Simulation summary

gaseous iPrOH, name: isopropanol / G0W0@ωB97X-D3(BJ)//ωB97X-D3(BJ) (remark: not checked against measurements) / EB of occupied level 11 (numbered from the HOMO, degenerate levels grouped): 22.7 eV / EB of occupied level 12 (numbered from the HOMO, degenerate levels grouped): 24.9 eV / EB of occupied level 13 (numbered from the HOMO, degenerate levels grouped): 31.7 eV